## gas-phase abstraction Ru(chd)(CO)3 + O → Ru(cyclo[CH2CHCHCHCHCH])(CO)3 + OH, chd: 1,3-cyclohexadiene
transition-state theory with Eckart tunneling on PW6B95-D3(BJ)//ωB97X-D3(BJ) results
remark: not checked against measurements; in ωB97M-V at 300 °C it's limited by collisions, so only an upper bound; a far lower saddle may exist; overstated, as the saddle lies below the reactants; the pair may be trapped as a complex; a second search found a slower path, over a saddle
log10(k_∞/cm³ molecule⁻¹ s⁻¹) at 100 °C: -9.2
log10(k_∞/cm³ molecule⁻¹ s⁻¹) at 200 °C: -9.2
log10(k_∞/cm³ molecule⁻¹ s⁻¹) at 300 °C: -9.2
log10(k_∞/cm³ molecule⁻¹ s⁻¹) at 400 °C: -9.1

## SiBr3F + HF → SiBr2F2 + HBr (gas-phase protonolysis)
transition-state theory with Eckart tunneling on PBE0-D3(BJ)//ωB97X-D3(BJ) results
remark: the same calculation in ωB97M-V missed its lab check on rates
log10(k_∞/cm³ molecule⁻¹ s⁻¹) at 100 °C: -28.1
log10(k_∞/cm³ molecule⁻¹ s⁻¹) at 200 °C: -25.0
log10(k_∞/cm³ molecule⁻¹ s⁻¹) at 300 °C: -22.9
log10(k_∞/cm³ molecule⁻¹ s⁻¹) at 400 °C: -21.4

## the gas-phase ligand exchange Cu(dmap)2 + Al(CH3)2Cl → Cu(dmap)Cl + Al(dmap)(CH3)2, dmap: 1-dimethylamino-2-propoxide
transition-state theory with Eckart tunneling on PBE0-D3(BJ)//ωB97X-D3(BJ) results
remark: not checked against measurements; in ωB97M-V at 300 °C it's limited by collisions, so only an upper bound; overstated, as the saddle lies below the reactants; the pair may be trapped as a complex
log10(k_∞/cm³ molecule⁻¹ s⁻¹) at 100 °C: -9.6
log10(k_∞/cm³ molecule⁻¹ s⁻¹) at 200 °C: -9.5
log10(k_∞/cm³ molecule⁻¹ s⁻¹) at 300 °C: -9.5
log10(k_∞/cm³ molecule⁻¹ s⁻¹) at 400 °C: -9.8

## the gas-phase ligand exchange GeCl3CH2CH3 + Zn(C2H5)2 → GeCl2(CH2CH3)2 + Zn(C2H5)Cl
transition-state theory with Eckart tunneling on PW6B95-D3(BJ)//ωB97X-D3(BJ) results
remark: not checked against measurements
log10(k_∞/cm³ molecule⁻¹ s⁻¹) at 100 °C: -25.1
log10(k_∞/cm³ molecule⁻¹ s⁻¹) at 200 °C: -23.3
log10(k_∞/cm³ molecule⁻¹ s⁻¹) at 300 °C: -22.1
log10(k_∞/cm³ molecule⁻¹ s⁻¹) at 400 °C: -21.2

## the gas-phase ligand exchange WBr5 + SiH3N(CH3)2 → W(N(CH3)2)Br4 + SiH3Br
transition-state theory with Eckart tunneling on PBE0-D3(BJ)//ωB97X-D3(BJ) (ωB97X-V for some structures) results
remark: not checked against measurements; overstated, as the saddle lies below the reactants; strong spin-orbit coupling is left out
log10(k_∞/cm³ molecule⁻¹ s⁻¹) at 100 °C: -18.1
log10(k_∞/cm³ molecule⁻¹ s⁻¹) at 200 °C: -17.8
log10(k_∞/cm³ molecule⁻¹ s⁻¹) at 300 °C: -17.6
log10(k_∞/cm³ molecule⁻¹ s⁻¹) at 400 °C: -17.4

## the gas-phase oxidative addition Rh(Me-amd)(CO)2 + CH3OH → RhH(Me-amd)(CH3O)(CO)2, Me-amd: N,N'-dimethylacetamidinate
transition-state theory with Eckart tunneling on r²SCAN-D4//ωB97X-D3(BJ) results
remark: the same calculation in ωB97M-V missed its lab check on rates; may be far slower at low pressure
log10(k_∞/cm³ molecule⁻¹ s⁻¹) at 100 °C: -34.1
log10(k_∞/cm³ molecule⁻¹ s⁻¹) at 200 °C: -30.0
log10(k_∞/cm³ molecule⁻¹ s⁻¹) at 300 °C: -27.3
log10(k_∞/cm³ molecule⁻¹ s⁻¹) at 400 °C: -25.4

## gas-phase CH3CH2I activation by RhH(CO)3 through oxidative addition to yield RhH(C2H5)I(CO)3
transition-state theory with Eckart tunneling on PBE0-D3(BJ)//ωB97X-D3(BJ) results
remark: the same calculation in ωB97M-V missed its lab check on rates; may be far slower at low pressure; backside and radical paths weren't searched
log10(k_∞/cm³ molecule⁻¹ s⁻¹) at 100 °C: -30.6
log10(k_∞/cm³ molecule⁻¹ s⁻¹) at 200 °C: -27.3
log10(k_∞/cm³ molecule⁻¹ s⁻¹) at 300 °C: -25.2
log10(k_∞/cm³ molecule⁻¹ s⁻¹) at 400 °C: -23.7

## gas-phase protolysis Co(EtCp)2 + HCOOH → Co(EtCp)(HCOO) + EtCpH, EtCpH: 1-ethylcyclopentadiene
transition-state theory with Eckart tunneling on PBE0-D3(BJ)//ωB97X-D3(BJ) results
remark: the same calculation in ωB97M-V missed its lab check on rates; needs a change of spin, so may be far slower; another path, which needs no crossing of spins, may set the rate
log10 of the second-order rate constant (cm^3 molecule^-1 s^-1) for the S = 3/2 pathway at 100 °C in the infinite-pressure limit: -18.2
log10 of the second-order rate constant (cm^3 molecule^-1 s^-1) for the S = 3/2 pathway at 200 °C in the infinite-pressure limit: -17.4
log10 of the second-order rate constant (cm^3 molecule^-1 s^-1) for the S = 3/2 pathway at 300 °C in the infinite-pressure limit: -16.8
log10 of the second-order rate constant (cm^3 molecule^-1 s^-1) for the S = 3/2 pathway at 400 °C in the infinite-pressure limit: -16.4

## gas-phase protolysis Pt(CH3)3Cp + CH3OH → Pt(CH3O)(CH3)3 + CpH
transition-state theory with Eckart tunneling on PBE0-D3(BJ)//ωB97X-D3(BJ) results
remark: the same calculation in ωB97M-V missed its lab check on rates
log10(k_∞/cm³ molecule⁻¹ s⁻¹) at 100 °C: -28.9
log10(k_∞/cm³ molecule⁻¹ s⁻¹) at 200 °C: -24.9
log10(k_∞/cm³ molecule⁻¹ s⁻¹) at 300 °C: -23.0
log10(k_∞/cm³ molecule⁻¹ s⁻¹) at 400 °C: -21.7

## the gas-phase oxidative addition NiCl2 + SiHCl3 → NiH(SiCl3)Cl2
transition-state theory with Eckart tunneling on r²SCAN-D4//ωB97X-D3(BJ) results
remark: the same calculation in ωB97M-V missed its lab check on rates; in ωB97M-V at 300 °C it's limited by the product's own Gibbs energy, so only an upper bound; a species has a lower, rearranged form; a species has a lower isomer; part of the path wasn't followed, so the barrier may be higher; needs a change of spin, so may be far slower; a far lower saddle may exist; may be far slower at low pressure; a species is a high-lying quintet, not what would really form
log10 of the high-pressure-limit rate constant (cm³ molecule⁻¹ s⁻¹) for the triplet pathway at 100 °C: -49.6
log10 of the high-pressure-limit rate constant (cm³ molecule⁻¹ s⁻¹) for the triplet pathway at 200 °C: -41.6
log10 of the high-pressure-limit rate constant (cm³ molecule⁻¹ s⁻¹) for the triplet pathway at 300 °C: -36.4
log10 of the high-pressure-limit rate constant (cm³ molecule⁻¹ s⁻¹) for the triplet pathway at 400 °C: -32.7

## gas-phase oxygen transfer WCp2 + N2O → WOCp2 + N2
transition-state theory with Eckart tunneling on PBE0-D3(BJ)//ωB97X-D3(BJ) results
remark: the same calculation in ωB97M-V missed its lab check on rates; spin-contaminated; needs a change of spin, so may be far slower; strong spin-orbit coupling is left out; a far lower saddle may exist
singlet-channel log₁₀[k_∞(100 °C)/(cm³ molecule⁻¹ s⁻¹)]: -20.6
singlet-channel log₁₀[k_∞(200 °C)/(cm³ molecule⁻¹ s⁻¹)]: -19.1
singlet-channel log₁₀[k_∞(300 °C)/(cm³ molecule⁻¹ s⁻¹)]: -18.1
singlet-channel log₁₀[k_∞(400 °C)/(cm³ molecule⁻¹ s⁻¹)]: -17.4

## the gas-phase protolysis RuOF4 + HN(CH3)2 → RuO(N(CH3)2)F3 + HF
transition-state theory with Eckart tunneling on CCSD(T)//ωB97X-D3(BJ) results
remark: the same calculation in ωB97M-V missed its lab check on rates; overstated, as the saddle lies below the reactants; its basis overbinds saddles with such heavy atoms, so the barrier is probably too low
log10(k_∞/cm³ molecule⁻¹ s⁻¹) at 100 °C: -9.4
log10(k_∞/cm³ molecule⁻¹ s⁻¹) at 200 °C: -9.4
log10(k_∞/cm³ molecule⁻¹ s⁻¹) at 300 °C: -9.4
log10(k_∞/cm³ molecule⁻¹ s⁻¹) at 400 °C: -9.5

## gas-phase ligand exchange SiH(N(CH3)2)3 + Al(CH3)3 → SiH(CH3)(N(CH3)2)2 + Al(N(CH3)2)(CH3)2
transition-state theory with Eckart tunneling on ωB97M-V//ωB97X-D3(BJ) results
remark: not checked against measurements; a lower saddle may exist
log10(k_∞/cm³ molecule⁻¹ s⁻¹) at 100 °C: -21.5
log10(k_∞/cm³ molecule⁻¹ s⁻¹) at 200 °C: -20.4
log10(k_∞/cm³ molecule⁻¹ s⁻¹) at 300 °C: -19.7
log10(k_∞/cm³ molecule⁻¹ s⁻¹) at 400 °C: -19.1

## gas-phase abstraction Mo((CH3)3CN)2Cl2 + SiCl3 → Mo((CH3)3CN)2Cl + SiCl4
transition-state theory with Eckart tunneling on PBE0-D3(BJ)//ωB97X-D3(BJ) results
remark: not checked against measurements; overstated, as the saddle lies below the reactants
log10(k_∞/cm³ molecule⁻¹ s⁻¹) at 100 °C: -15.4
log10(k_∞/cm³ molecule⁻¹ s⁻¹) at 200 °C: -15.6
log10(k_∞/cm³ molecule⁻¹ s⁻¹) at 300 °C: -15.6
log10(k_∞/cm³ molecule⁻¹ s⁻¹) at 400 °C: -15.7

## gas-phase protolysis TiCpCl3 + HCl → TiCl4 + CpH
transition-state theory with Eckart tunneling on PW6B95-D3(BJ)//ωB97X-D3(BJ) results
remark: the same calculation in ωB97M-V missed its lab check on rates
log10(k_∞/cm³ molecule⁻¹ s⁻¹) at 100 °C: -34.5
log10(k_∞/cm³ molecule⁻¹ s⁻¹) at 200 °C: -30.2
log10(k_∞/cm³ molecule⁻¹ s⁻¹) at 300 °C: -27.3
log10(k_∞/cm³ molecule⁻¹ s⁻¹) at 400 °C: -25.3

## vapor-phase ligand metathesis of BBr2CH2CH3 with Zn(C2H5)2 giving BBr(CH2CH3)2 and Zn(C2H5)Br
transition-state theory with Eckart tunneling on ωB97M-V//ωB97X-D3(BJ) results
remark: not checked against measurements; overstated, as the saddle lies below the reactants
log10(k_∞/cm³ molecule⁻¹ s⁻¹) at 100 °C: -16.6
log10(k_∞/cm³ molecule⁻¹ s⁻¹) at 200 °C: -16.6
log10(k_∞/cm³ molecule⁻¹ s⁻¹) at 300 °C: -16.5
log10(k_∞/cm³ molecule⁻¹ s⁻¹) at 400 °C: -16.4